{"formula": "unpassivated a-HfO2 slab without adsorbates", "case": "MoO2Cl2 adsorbed on a full inhibitor layer of aniline (bound by aniline → C6H6N* + H*; 1.7 per nm²), cell footprint 1.19 nm², gas pressure set to 10 Pa", "xc": "transition-state theory on r2SCAN+rVV10", "remark": "not checked against measurements; one patch of a glass that a learned potential made; with estimated vibrations", "log10 of the fractional coverage of physisorbed or chemisorbed intact molecules in equilibrium with the gas at 400 °C, not counting reactions": -1.7}
{"formula": "clean W(110)", "case": "tetrakis(dimethylamido)hafnium adsorbed on a full inhibitor layer of CF3C2H4SH (bound by CF3C2H4SH → C3H4SF3* + ½ H2; 6.1 per nm²), cell footprint 1.48 nm², gas pressure set to 10 Pa", "xc": "transition-state theory on optB88-vdW//r2SCAN+rVV10", "remark": "not checked against measurements; with estimated vibrations", "log10 of the fractional coverage of physisorbed or chemisorbed intact molecules in equilibrium with the gas at 250 °C, not counting reactions": -8.1}
{"formula": "methyl-terminated amorphous SiO2 with residual OH (2.8 Si-CH3 and 1.4 OH per nm²), a model of SiOCH", "case": "bis(hexafluoroacetylacetonato)copper adsorbed, cell footprint 2.90 nm², gas pressure set to 10 Pa", "xc": "transition-state theory on optB88-vdW//r2SCAN+rVV10", "remark": "not checked against measurements; one patch of a glass that a learned potential made; the slab may have a lower form", "log10 of the fractional coverage of physisorbed or chemisorbed intact molecules in equilibrium with the gas at 250 °C, not counting reactions": -1.4}